I4/mcm Zr2Ni(110) on P63/mmc Tc(10-10)
functional: r2SCAN+rVV10
work of separation: 5.07 J/m²
shortest distance across: 2.70 Å
contact potential: -1.08 eV

1L-ZrS2 contacted by Sn(101)
functional: r2SCAN+rVV10 with HSE06 band edges
remark: this method failed a lab check: a barrier's change between two contacts, against spectra
electron barrier: 0.32 eV
hole barrier: 1.666 eV

NbPt2/Si(110) metal-semiconductor junction
functional: r2SCAN with HSE06 band edges
remark: this method failed its lab check
electron barrier: 0.66 eV
hole barrier: 0.46 eV

crystalline Au3Ta electrode on a-HfO2
functional: DFT (r2SCAN)
remark: a learned potential made the glass; this method failed its lab check
effective work function: 4.404 eV